Relaxed structures from a DFT study of Be on In's site at the In core of the Lomer edge dislocation in InP (F-43m)

They can include metastable forms and reference structures, such as a clean host or a free molecule. Learned potentials proposed many of the starting structures, and made any amorphous part.

The defect in the dipole's cell (BeIn279P280, charge +2, net moment 1 μB), relaxed in r2SCAN:
560
Lattice="20.6708 -20.9767 -2.0937 20.6722 20.9767 2.0832 0 0 16.707" pbc="T T T"
P 10.992 -5.542 -0.053
In 9.608 -1.205 -0.117
In 20.701 -18.762 -0.006
P 22.861 -17.259 -0.006
P 18.728 -17.21 -0.004
In 21.263 -12.777 -0.006
In 25.403 -12.817 -0.013
In 17.21 -12.655 -0.001
In 13.131 -12.458 -0.003
P 23.352 -11.273 -0.009
P 27.552 -11.35 -0.009
P 19.281 -11.203 -0.004
P 11.021 -11.104 -0.002
P 15.232 -11.106 0.002
In 8.93 -6.944 -0.008
In 13.076 -6.921 -0.023
In 17.192 -6.839 -0.001
In 21.204 -6.748 -0.005
In 25.358 -6.739 -0.007
In 29.582 -6.65 -0.008
In 33.804 -6.649 -0.009
P 6.959 -5.401 -0.024
P 15.099 -5.439 0.008
P 19.121 -5.23 -0.004
P 23.233 -5.227 -0.005
P 27.412 -5.176 -0.007
P 35.972 -5.174 -0.01
P 31.692 -5.06 -0.008
In 12.34 -1.141 0.01
In 1.557 -0.766 -0.002
In 5.694 -0.848 -0.005
In 16.326 -0.836 -0.002
In 20.48 -0.763 -0.005
In 24.687 -0.735 -0.006
In 38.697 -0.736 -0.01
In 28.968 -0.648 -0.008
In 34.417 -0.648 -0.009
P 9.092 -2.594 2
P 12.928 -2.608 2.029
P 20.233 -20.207 2.083
In 23.122 -15.784 2.082
In 19.001 -15.745 2.085
P 21.109 -14.251 2.083
P 25.283 -14.32 2.082
P 17.115 -14.083 2.088
In 19.294 -9.758 2.084
In 23.368 -9.771 2.082
In 27.547 -9.799 2.081
In 11.019 -9.702 2.083
In 15.209 -9.693 2.081
P 8.918 -8.333 2.084
P 13.11 -8.314 2.074
P 17.263 -8.254 2.087
P 25.448 -8.259 2.081
P 21.314 -8.227 2.083
P 29.618 -8.206 2.08
In 11.002 -4.191 2.058
In 7.042 -4.017 2.088
In 14.993 -4.011 2.091
In 18.9 -3.767 2.084
In 23.015 -3.741 2.082
In 27.261 -3.663 2.081
In 36.123 -3.663 2.079
In 31.692 -3.51 2.08
P 5.251 -2.275 2.09
P 16.782 -2.268 2.087
P 20.874 -2.218 2.083
P 25.041 -2.207 2.082
P 38.34 -2.207 2.078
P 29.361 -2.117 2.081
P 34.021 -2.116 2.079
In 8.524 2.014 2.076
In 13.514 2.033 2.081
In 4.213 2.187 2.083
In 17.827 2.195 2.081
In 22.01 2.216 2.083
In 26.102 2.249 2.082
In 37.283 2.249 2.078
In 29.916 2.757 2.08
In 33.468 2.756 2.08
P 11.02 3.224 2.081
P 6.473 3.6 2.088
P 15.57 3.611 2.088
P 19.852 3.723 2.084
P 23.984 3.766 2.083
P 27.808 4.07 2.082
P 35.576 4.069 2.08
P 31.692 4.471 2.081
In 8.944 8.016 2.084
In 13.098 8.021 2.084
In 17.315 8.176 2.083
In 21.454 8.208 2.084
In 25.501 8.322 2.083
In 29.581 8.52 2.082
P 11.02 9.611 2.084
P 15.16 9.632 2.084
P 19.367 9.714 2.083
P 23.436 9.78 2.082
P 27.479 9.868 2.085
In 17.359 14.243 2.084
In 21.513 14.235 2.082
In 25.54 14.167 2.069
P 19.482 15.753 2.082
P 23.593 15.751 2.081
In 20.702 -18.764 4.172
P 22.861 -17.259 4.171
P 18.728 -17.212 4.171
In 21.261 -12.777 4.172
In 25.402 -12.816 4.176
In 17.201 -12.644 4.173
In 13.129 -12.454 4.173
P 23.35 -11.273 4.173
P 27.552 -11.35 4.171
P 19.279 -11.203 4.172
P 11.021 -11.097 4.173
P 15.222 -11.091 4.173
In 8.938 -6.939 4.174
In 13.087 -6.93 4.173
In 17.186 -6.83 4.172
In 21.203 -6.748 4.17
In 25.356 -6.738 4.17
In 29.581 -6.65 4.168
In 33.802 -6.649 4.168
P 11.009 -5.547 4.173
P 6.939 -5.429 4.174
P 15.094 -5.429 4.173
P 19.121 -5.229 4.171
P 23.232 -5.227 4.17
P 27.411 -5.176 4.169
P 35.97 -5.175 4.167
P 31.691 -5.06 4.168
In 9.52 -1.369 4.174
In 12.498 -1.365 4.173
In 1.565 -0.767 4.176
In 5.713 -0.84 4.175
In 16.314 -0.83 4.172
In 20.471 -0.765 4.171
In 24.683 -0.736 4.17
In 38.7 -0.736 4.166
In 28.966 -0.649 4.169
In 34.418 -0.649 4.167
P 7.983 0.608 4.174
P 14.044 0.61 4.173
P 3.758 0.747 4.175
P 18.277 0.749 4.172
P 22.475 0.769 4.171
P 26.695 0.827 4.17
P 36.687 0.827 4.166
P 30.575 1.375 4.168
P 32.808 1.375 4.168
In 11.02 4.825 4.174
In 6.659 5.105 4.175
In 15.384 5.116 4.173
In 19.592 5.2 4.172
In 23.71 5.232 4.171
In 27.695 5.503 4.17
In 35.689 5.502 4.168
In 31.692 5.822 4.169
P 8.919 6.448 4.174
P 13.121 6.452 4.173
P 17.431 6.666 4.172
P 21.606 6.732 4.173
P 25.596 6.893 4.172
P 29.587 7.133 4.171
P 33.797 7.132 4.169
In 11.021 11.174 4.174
In 15.166 11.184 4.173
In 19.35 11.217 4.171
In 23.427 11.233 4.166
In 27.489 11.274 4.168
P 17.265 12.722 4.172
P 25.456 12.742 4.159
P 13.093 12.772 4.173
P 21.403 12.757 4.17
In 19.696 17.237 4.171
In 23.807 17.208 4.172
P 21.834 18.758 4.171
P 20.226 -20.207 6.26
In 23.126 -15.787 6.261
In 19.003 -15.746 6.258
P 21.112 -14.253 6.26
P 25.297 -14.334 6.265
P 17.117 -14.083 6.257
In 19.293 -9.757 6.259
In 23.365 -9.766 6.258
In 27.548 -9.797 6.258
In 11.019 -9.702 6.263
In 15.208 -9.693 6.264
P 8.918 -8.333 6.263
P 13.109 -8.314 6.271
P 17.263 -8.253 6.257
P 25.448 -8.258 6.258
P 21.311 -8.224 6.259
P 29.619 -8.205 6.257
In 11.002 -4.191 6.288
In 7.041 -4.018 6.26
In 14.992 -4.011 6.255
In 18.9 -3.768 6.259
In 23.015 -3.741 6.258
In 27.261 -3.663 6.257
In 36.123 -3.663 6.255
In 31.692 -3.51 6.256
P 9.091 -2.595 6.346
P 12.927 -2.607 6.318
P 5.25 -2.275 6.259
P 16.782 -2.269 6.257
P 20.874 -2.219 6.259
P 25.041 -2.207 6.258
P 38.34 -2.207 6.255
P 29.361 -2.117 6.257
P 34.021 -2.117 6.256
In 8.525 2.014 6.273
In 13.514 2.033 6.265
In 4.213 2.187 6.268
In 17.827 2.195 6.262
In 22.009 2.215 6.259
In 26.102 2.249 6.258
In 37.283 2.248 6.255
In 29.916 2.756 6.257
In 33.468 2.755 6.257
P 11.02 3.224 6.266
P 6.474 3.6 6.261
P 15.571 3.61 6.257
P 19.851 3.721 6.26
P 23.984 3.765 6.259
P 27.808 4.069 6.257
P 35.576 4.068 6.256
P 31.692 4.469 6.257
In 8.943 8.016 6.265
In 13.099 8.022 6.262
In 17.317 8.177 6.261
In 21.459 8.213 6.259
In 25.504 8.328 6.258
In 29.582 8.525 6.257
P 11.02 9.611 6.263
P 15.161 9.633 6.261
P 19.368 9.715 6.26
P 23.441 9.789 6.258
P 27.481 9.877 6.258
In 25.521 14.146 6.258
In 17.356 14.241 6.26
In 21.507 14.233 6.259
P 23.587 15.748 6.259
P 19.477 15.752 6.26
In 20.705 -18.763 8.348
P 22.866 -17.263 8.349
P 18.73 -17.211 8.348
In 21.263 -12.776 8.347
In 25.402 -12.811 8.346
In 17.21 -12.655 8.345
In 13.131 -12.458 8.348
P 23.35 -11.27 8.346
P 27.553 -11.348 8.346
P 19.28 -11.203 8.347
P 11.021 -11.104 8.348
P 15.231 -11.106 8.343
In 17.191 -6.839 8.345
In 21.203 -6.747 8.347
In 25.357 -6.738 8.346
In 29.582 -6.649 8.345
In 33.804 -6.648 8.345
P 15.098 -5.439 8.337
P 19.12 -5.229 8.347
P 23.233 -5.226 8.346
P 27.412 -5.176 8.346
P 35.973 -5.174 8.345
P 31.692 -5.06 8.345
In 12.339 -1.139 8.336
In 16.326 -0.837 8.346
In 20.48 -0.764 8.347
In 24.687 -0.736 8.347
In 38.697 -0.736 8.343
In 28.968 -0.649 8.346
In 34.417 -0.649 8.344
P 7.906 0.62 8.349
P 14.109 0.628 8.347
P 18.288 0.744 8.348
P 22.483 0.77 8.347
P 26.698 0.827 8.347
P 36.685 0.828 8.344
P 30.576 1.375 8.345
P 32.808 1.375 8.345
In 15.382 5.11 8.349
In 19.593 5.202 8.346
In 23.711 5.232 8.346
In 27.695 5.503 8.345
In 35.691 5.501 8.343
In 31.693 5.822 8.344
P 17.429 6.662 8.349
P 21.607 6.733 8.346
P 25.596 6.893 8.344
P 29.588 7.133 8.343
P 33.798 7.132 8.343
In 15.167 11.185 8.35
In 19.351 11.217 8.349
In 27.488 11.274 8.347
P 17.265 12.722 8.349
P 21.403 12.758 8.349
In 19.696 17.237 8.348
In 23.807 17.208 8.346
P 21.834 18.758 8.347
In 8.93 -6.944 8.355
In 13.076 -6.921 8.368
P 10.992 -5.542 8.399
P 6.959 -5.401 8.372
In 1.557 -0.766 8.354
In 5.694 -0.848 8.355
P 3.742 0.743 8.353
In 11.019 4.825 8.356
In 6.672 5.077 8.367
P 8.919 6.446 8.354
P 13.122 6.451 8.351
In 11.021 11.176 8.351
In 23.427 11.233 8.351
P 25.456 12.742 8.357
P 13.093 12.773 8.35
In 9.607 -1.207 8.464
P 12.925 -2.653 10.344
P 20.244 -20.211 10.436
In 23.125 -15.785 10.435
In 19.004 -15.746 10.436
P 21.111 -14.251 10.436
P 25.287 -14.321 10.435
P 17.118 -14.084 10.436
In 19.298 -9.759 10.436
In 23.368 -9.767 10.435
In 27.549 -9.796 10.434
In 11.018 -9.711 10.439
In 15.228 -9.715 10.433
P 8.911 -8.351 10.436
P 13.125 -8.348 10.433
P 17.267 -8.254 10.435
P 25.45 -8.257 10.435
P 21.315 -8.224 10.435
P 29.62 -8.204 10.434
In 15.011 -4.044 10.428
In 18.906 -3.771 10.436
In 23.019 -3.743 10.435
In 27.263 -3.663 10.434
In 36.126 -3.662 10.433
In 31.694 -3.51 10.434
P 5.264 -2.278 10.446
P 16.782 -2.277 10.435
P 20.878 -2.22 10.434
P 25.044 -2.207 10.435
P 38.344 -2.207 10.432
P 29.363 -2.117 10.434
P 34.024 -2.116 10.433
In 13.5 2.044 10.409
In 4.219 2.183 10.442
In 17.828 2.201 10.426
In 22.011 2.217 10.434
In 26.103 2.249 10.434
In 37.285 2.249 10.431
In 29.917 2.757 10.434
In 33.469 2.757 10.432
P 11.014 3.212 10.438
P 15.568 3.61 10.442
P 19.854 3.725 10.435
P 23.985 3.767 10.435
P 27.809 4.07 10.433
P 35.577 4.069 10.432
P 31.693 4.471 10.433
In 8.946 8.018 10.441
In 13.099 8.022 10.438
In 17.316 8.176 10.436
In 21.454 8.208 10.435
In 25.501 8.322 10.433
In 29.581 8.52 10.432
P 11.021 9.612 10.439
P 15.161 9.633 10.438
P 19.367 9.714 10.437
P 23.436 9.78 10.435
P 27.479 9.868 10.43
In 17.359 14.243 10.438
In 21.513 14.235 10.437
In 25.54 14.166 10.447
P 19.482 15.753 10.437
P 23.593 15.751 10.436
In 10.94 -4.166 10.51
In 7.103 -3.975 10.459
In 8.514 1.937 10.474
P 6.492 3.572 10.463
P 9.11 -2.477 10.65
In 20.705 -18.764 12.524
P 22.866 -17.262 12.522
P 18.731 -17.211 12.524
In 21.263 -12.776 12.524
In 25.402 -12.811 12.524
In 17.211 -12.656 12.526
In 13.133 -12.458 12.526
P 23.351 -11.27 12.524
P 27.554 -11.348 12.522
P 19.281 -11.203 12.525
P 11.021 -11.108 12.527
P 15.233 -11.106 12.526
In 8.91 -6.962 12.527
In 13.12 -6.967 12.526
In 17.199 -6.84 12.526
In 21.208 -6.748 12.524
In 25.36 -6.738 12.523
In 29.583 -6.65 12.522
In 33.804 -6.648 12.522
P 11.021 -5.626 12.527
P 6.941 -5.422 12.528
P 15.106 -5.44 12.526
P 19.126 -5.23 12.525
P 23.236 -5.227 12.524
P 27.413 -5.175 12.523
P 35.973 -5.174 12.521
P 31.693 -5.06 12.522
Be 8.972 -1.515 12.527
In 12.917 -1.518 12.526
In 1.58 -0.769 12.529
In 5.755 -0.834 12.528
In 16.393 -0.828 12.526
In 20.495 -0.77 12.525
In 24.691 -0.736 12.524
In 38.706 -0.735 12.52
In 28.97 -0.649 12.523
In 34.421 -0.648 12.521
P 8.138 0.413 12.528
P 3.781 0.734 12.529
P 14.086 0.656 12.526
P 18.315 0.77 12.525
P 22.488 0.774 12.524
P 26.7 0.829 12.523
P 36.692 0.827 12.52
P 30.578 1.376 12.522
P 32.811 1.376 12.521
In 11.025 4.817 12.527
In 6.663 5.101 12.528
In 15.383 5.117 12.526
In 19.592 5.201 12.525
In 23.71 5.231 12.523
In 27.695 5.502 12.522
In 35.692 5.501 12.521
In 31.693 5.822 12.521
P 8.924 6.445 12.527
P 13.121 6.452 12.527
P 17.431 6.665 12.526
P 21.606 6.731 12.524
P 25.596 6.892 12.522
P 29.588 7.131 12.521
P 33.799 7.131 12.52
In 11.022 11.177 12.527
In 15.167 11.185 12.526
In 19.35 11.217 12.525
In 23.421 11.227 12.523
In 27.482 11.261 12.521
P 17.265 12.723 12.526
P 25.451 12.731 12.524
P 13.094 12.774 12.527
P 21.402 12.757 12.525
In 19.702 17.238 12.526
In 23.822 17.21 12.524
P 21.843 18.756 12.525
P 9.11 -2.476 14.405
In 10.94 -4.166 14.543
P 20.226 -20.206 14.613
In 23.127 -15.786 14.61
In 19.004 -15.747 14.613
P 21.113 -14.253 14.612
P 25.297 -14.334 14.605
P 17.118 -14.084 14.616
In 19.298 -9.759 14.615
In 23.367 -9.767 14.612
In 27.549 -9.797 14.611
In 11.018 -9.711 14.614
In 15.228 -9.715 14.619
P 8.911 -8.351 14.618
P 13.125 -8.348 14.62
P 17.267 -8.255 14.616
P 25.45 -8.258 14.612
P 21.314 -8.224 14.614
P 29.619 -8.204 14.611
In 7.103 -3.974 14.596
In 15.012 -4.044 14.624
In 18.906 -3.771 14.614
In 23.019 -3.743 14.613
In 27.263 -3.663 14.612
In 36.126 -3.662 14.609
In 31.694 -3.51 14.61
P 5.263 -2.278 14.611
P 16.782 -2.277 14.616
P 20.878 -2.22 14.615
P 25.044 -2.207 14.613
P 38.344 -2.206 14.608
P 29.363 -2.116 14.611
P 34.024 -2.116 14.609
In 8.514 1.937 14.582
In 13.499 2.044 14.644
In 4.219 2.183 14.616
In 17.827 2.201 14.624
In 22.011 2.217 14.614
In 26.103 2.249 14.612
In 37.285 2.249 14.608
In 29.917 2.757 14.61
In 33.47 2.757 14.61
P 11.014 3.212 14.617
P 6.492 3.572 14.593
P 15.567 3.61 14.61
P 19.853 3.725 14.614
P 23.985 3.767 14.613
P 27.809 4.07 14.611
P 35.578 4.069 14.609
P 31.693 4.471 14.61
In 8.946 8.018 14.614
In 13.099 8.022 14.615
In 17.316 8.176 14.615
In 21.455 8.208 14.613
In 25.5 8.321 14.612
In 29.58 8.518 14.611
P 11.021 9.612 14.615
P 15.161 9.633 14.615
P 19.367 9.714 14.614
P 23.436 9.781 14.612
P 27.478 9.866 14.611
In 17.358 14.242 14.614
In 21.512 14.235 14.613
In 25.529 14.153 14.612
P 23.591 15.75 14.612
P 19.481 15.753 14.613
P 12.925 -2.653 14.708
P 7.905 0.621 16.707
P 14.109 0.627 16.706
P 3.742 0.743 16.705
P 18.288 0.744 16.702
P 22.483 0.771 16.701
P 26.698 0.828 16.701
P 36.685 0.828 16.697
P 30.576 1.376 16.699
P 32.809 1.376 16.698
In 11.019 4.825 16.698
In 6.672 5.077 16.69
In 15.381 5.11 16.703
In 19.592 5.201 16.703
In 23.71 5.231 16.702
In 27.695 5.502 16.7
In 35.692 5.501 16.698
In 31.693 5.822 16.699
P 8.919 6.446 16.701
P 13.122 6.451 16.702
P 17.429 6.662 16.702
P 21.606 6.732 16.702
P 25.596 6.892 16.701
P 29.587 7.131 16.7
P 33.799 7.131 16.699
In 11.022 11.176 16.704
In 15.166 11.185 16.703
In 19.35 11.217 16.702
In 23.421 11.228 16.701
In 27.482 11.261 16.701
P 17.265 12.723 16.703
P 25.451 12.731 16.699
P 13.094 12.773 16.703
P 21.402 12.758 16.701
In 19.702 17.238 16.701
In 23.822 17.21 16.7
P 21.843 18.756 16.7
